formula & space group & system & functional & remark & result \\
\hline
rhombohedral InNaSSe & R3m, #160 & - & r²SCAN+rVV10 & - & formation energy -1.06 eV/atom \\
orthorhombic AuGdO$_6$Ti$_2$ & Pmc2$_1$, #26 & - & HSE06 hybrid DFT & - & computed least direct gap 3.10 eV; computed band gap with spin-orbit coupling 2.80 eV \\
cubic Ca$_3$FeSb & Pm$\bar{3}$m, #221 & - & r2SCAN meta-GGA & - & width of the hyperbolic range of photon energy 0.00 eV; chroma C* 6; lightness L* 78; redness a* -5; yellowness b* 3; least plasma energy over polarisations 3.31 eV \\
monoclinic Ag$_2$HgSe$_2$SnTe$_2$ & C2, #5 & - & r²SCAN+rVV10 & - & magnetic moment 0.00 μB/atom \\
Zr3B4N & R-3m & spin-orbit: if heavy & r2SCAN meta-GGA & - & phonon-limited resistivity at 300 K along the best direction in r2SCAN, with any correction for spin-orbit coupling 13.23 μΩ cm; ratio of the highest to the lowest resistivity by direction in r2SCAN, with any correction for spin-orbit coupling 1.05; phonon-limited resistivity at 77 K by Ziman's formula in r2SCAN, with any correction for spin-orbit coupling 0.84 μΩ cm; rise of the phonon-limited resistivity with temperature at 300 K in r2SCAN, with any correction for spin-orbit coupling 0.479 % per K; Drude lifetime of the electrons at 300 K 14.9 fs; plasma energy in r2SCAN 4.90 eV \\
PdZn5 & P-62m & - & r2SCAN meta-GGA & - & shear modulus 46 GPa; Young's modulus 122 GPa \\
Zr2Se3 & C2/m & - & r²SCAN+rVV10 & - & magnetic moment 0.00 μB/atom \\
tetragonal BNb$_2$ & P4$_2$/mnm, #136 & (210)-oriented surface & r2SCAN meta-GGA & - & surface energy 2.34 J/m2 \\
monoclinic Au$_3$PdTi & Cm, #8 & - & DFT-LDA & - & computed band gap 0.00 eV \\
trigonal BaNbO$_6$Ta & P3, #143 & - & r²SCANh & - & formation energy -3.20 eV/atom \\
tetragonal dysprosium nickel borocarbide & I4/mmm, #139 & - & r2SCAN meta-GGA & 4f moments left out & magnetic moment 0.00 μB/atom \\
orthorhombic Ba$_9$Cd$_4$Sb$_8$Te & Imm2, #44 & - & r²SCAN+rVV10 & - & volume 38.5 Å³/atom \\
rutile-type silica & - & - & r²SCAN with the gap of HSE06, with independent particles & - & highest principal long-wave refractive index 1.79; energy of the single oscillator that stands for its dispersion 16.2 eV \\
tetragonal AlOScY$_2$ & P4/mmm, #123 & (001)-oriented surface & r2SCAN meta-GGA & - & surface energy 1.32 J/m2 \\
orthorhombic CoNi$_2$Si$_6$ & Cmcm, #63 & (131)-oriented surface, non-spin-polarized & DFT (PBEsol) & - & work function 4.89 eV \\
L21 MgNi$_2$Sn & - & (331)-oriented surface, non-spin-polarized & r2SCAN meta-GGA & - & surface energy 1.27 J/m2 \\
Ag5Br2Cl4 & R-3m & - & rev-vdW-DF2 & - & volume 24.8 Å³/atom \\
trigonal La$_7$Mg$_2$N$_8$ & P$\bar{3}$m1, #164 & - & r2SCAN meta-GGA & - & formation energy -1.39 eV/atom \\
Ag2Bi4O7 & Cc & - & optB86b-vdW & - & magnetic moment 0.00 μB/atom \\
BiCO3 & R3m & - & HSE06 with spin-orbit coupling & - & share of Rashba's pattern in the valence edge's spins in HSE06 51 % \\
monoclinic Ga$_3$Zn & Cm, #8 & - & r2SCAN meta-GGA & - & density 6.15 g/cm³; energy above competing phases 36 meV/atom; cohesive energy 2.46 eV/atom; states at Fermi level 0.28 per eV per atom \\
K3ReN3 & P63/m & - & r2SCAN meta-GGA & - & formation energy -0.20 eV/atom \\
CrMoN4 & Pmmn & temperature: 300 & Boltzmann equation in r²SCAN & - & mean lattice thermal conductivity in r2SCAN at 300 K 99.9 W/(m K); lattice thermal conductivity in its worst direction at 300 K by the Boltzmann equation in r2SCAN 82.94 W/(m K); ratio of the best direction's lattice thermal conductivity to the worst's at 300 K by the Boltzmann equation in r2SCAN 1.35; mean width of the phonons, as a share of their frequency, at 300 K by the Boltzmann equation in r2SCAN 0.24 %; share of the lattice thermal conductivity that is tunnelling between modes at 300 K by the Boltzmann equation in r2SCAN 0.15 % \\
tetragonal Bi$_2$O$_4$Zn & P4/ncc, #130 & - & r²SCANh & - & computed least direct gap 3.33 eV; computed band gap with spin-orbit coupling 3.20 eV; density 8.34 g/cm³; energy above competing phases 73 meV/atom \\
orthorhombic ClSTi & Pmmn, #59 & - & r²SCAN+rVV10 & - & density 3.22 g/cm³; energy above competing phases 31 meV/atom; cohesive energy 4.89 eV/atom; states at Fermi level 0.34 per eV per atom \\
MgCdS2 & P3m1 & temperature: 300 & Boltzmann equation in the hybrid HSE06 & - & mean lattice thermal conductivity at 300 K by the Boltzmann equation in HSE06 10.30 W/(m K); lattice thermal conductivity in its worst direction at 300 K by the Boltzmann equation in HSE06 4.53 W/(m K); ratio of the best direction's lattice thermal conductivity to the worst's at 300 K by the Boltzmann equation in HSE06 2.91; mean width of the phonons, as a share of their frequency, at 300 K by the Boltzmann equation in HSE06 0.82 %; share of the lattice thermal conductivity that is tunnelling between modes at 300 K by the Boltzmann equation in HSE06 2.11 % \\
Cu4Zn3Si & R-3m & - & r2SCAN meta-GGA & - & density 8.05 g/cm³; energy above competing phases 62 meV/atom; cohesive energy 3.12 eV/atom; states at Fermi level 0.18 per eV per atom \\
rhombohedral GeS$_3$Sc$_4$ & R$\bar{3}$m, #166 & - & r2SCAN meta-GGA & - & density 3.88 g/cm³; energy above competing phases 42 meV/atom; states at Fermi level 0.34 per eV per atom \\
monoclinic HfO$_4$Pt & P2/m, #10 & - & HSE06 hybrid DFT & - & computed band gap 3.24 eV \\
PbSn3Se4 & Pm & - & r²SCAN+rVV10 & - & magnetic moment 0.00 μB/atom \\
cubic CsIn$_2$O$_3$Rb & P2$_1$3, #198 & - & r2SCAN meta-GGA & - & volume 22.1 Å³/atom \\
orthorhombic CrCuPbS$_3$ & Cmcm, #63 & double counting: following, bands: r2scan, kelvin: 600, wavelength: 633 & r²SCAN+DMFT at 600 K with no U on the anions, paramagnetic, at long wavelengths & - & long-wave refractive index by DMFT 3.96 \\